Cr3Ir (Pm-3n) by OFR2 -> formation energy -0.1 eV/atom
NaVSi2O6 (C2/c) by optB86b-vdW -> formation energy -2.7 eV/atom